{"compound": "orthorhombic AsCrNi", "space_group": "Pnma", "method": "PBE", "ρ [g/cm³]": 7.67, "atomization energy per atom [eV per atom]": 4.16, "Fermi-level density of states [per eV per atom]": 0.23}
{"compound": "tetragonal B₂BaCu₂O₆", "space_group": "I4/mcm", "method": "r2SCAN", "ρ [g/cm³]": 4.20, "E_compound − E_competing phases [meV atom⁻¹]": 30, "atomization energy per atom [eV per atom]": 5.66}
{"compound": "Cu2AlBS4", "space_group": "Pmn21", "method": "PBE", "ρ [g/cm³]": 3.70, "E_compound − E_competing phases [meV atom⁻¹]": 24, "atomization energy per atom [eV per atom]": 4.18}
{"compound": "La2CdSb4", "space_group": "P-4m2", "method": "r2SCAN+rVV10", "ρ [g/cm³]": 6.89, "E_compound − E_competing phases [meV atom⁻¹]": 15, "atomization energy per atom [eV per atom]": 3.92, "Fermi-level density of states [per eV per atom]": 0.28}
{"compound": "rhombohedral BiFeO3", "space_group": "R3c", "experiment": "density 8.33 g/cm³ (rhombohedral R3c, powder, X-ray density, XRD Rietveld)", "method": "PBE", "ρ [g/cm³]": 8.12, "E_compound − E_competing phases [meV atom⁻¹]": 22, "atomization energy per atom [eV per atom]": 4.58}
{"compound": "triclinic Hg₂Pd₂SSe₃", "space_group": "P1", "method": "vdW-DF-cx", "ρ [g/cm³]": 8.28}
{"compound": "rhombohedral CrF₆MnNa", "space_group": "R3", "experiment": "CrF6MnNa (P321): density 3.52 g/cm³ (single crystal)", "method": "PBE", "ρ [g/cm³]": 3.27, "E_compound − E_competing phases [meV atom⁻¹]": 28, "atomization energy per atom [eV per atom]": 4.37}
{"compound": "HfAuIn", "space_group": "F-43m", "method": "r2SCAN", "ρ [g/cm³]": 12.25, "atomization energy per atom [eV per atom]": 4.58}